First-principles data

At the PET-MAD (on structures that it relaxed, not DFT) level, the (11-21) ThIrSn surface in P-62m shows a dissociative adsorption barrier of gas-phase N2 (MLIP, on MLIP-relaxed structures) of 0.29 eV and a N2 dissociation barrier from the adsorbed state, with energies and relaxed structures from a machine-learned interatomic potential of 1.01 eV.